Simulation summary

| formula | space group | functional | result |
|---|---|---|---|
| Ba-Rh-Au compound Ba6RhAu2 | Pnnm | DFT-r2SCAN | DOS at the Fermi level 0.56 per eV per atom |
| Rb6PbCl8 (rubidium lead chloride) | R-3 | DFT-HSE06 | calculated smallest direct band-gap energy E_g,dir 5.51 eV; calculated band-gap energy (incl. SOC) 4.62 eV; calculated SOC-corrected minimum direct gap 4.66 eV |
| SrMnGe (strontium manganese germanide) | P4/nmm | DFT-r2SCAN | Curie–Weiss temperature -1420 K |
| antimony trifluoride | P4/nmm | r²SCAN with spin–orbit coupling | SOC-induced valence-band spin splitting 0.00 meV; spin-splitting parameter α of the valence band 0.00 eV Å; spin-splitting energy ΔE (CB) 0.00 meV; spin-splitting strength α in the conduction band 0.00 eV Å |